Computed values

| Crystal | Space group | Case | Method | Remark | Result |
|---|---|---|---|---|---|
| wolframite-type magnesium molybdate | - | - | r²SCAN with HSE06 band edges | only lower bounds | p-type pinning energy E_pin(p) − E_VBM 1.65 eV; EC − EF at the n-type dopability limit -0.27 eV |
| Sr-In compound SrIn | Fdd2, orthorhombic | neutral indium vacancy, In-rich growth, Wyckoff site 16b at x = 0.12, y = 0.21, z = 0.96 | DFT (r2SCAN) | - | defect formation energy without geometry optimisation 1.94 eV |